Computed values

orthorhombic CaBr2(110) deposited on orthorhombic Cu2CdSiS4(110) by r2SCAN+rVV10 with HSE06 band edges -> valence band offset of CaBr2 with respect to Cu2CdSiS4 -2.02 eV, conduction band offset of CaBr2 with respect to Cu2CdSiS4 1.51 eV
R-3m RbDyS2(10-14) on Pnnm FeP2(010) by r2SCAN+rVV10 with HSE06 band edges (remark: 4f levels left out) -> valence band offset of RbDyS2 with respect to FeP2 -0.59 eV, conduction band offset of RbDyS2 with respect to FeP2 0.93 eV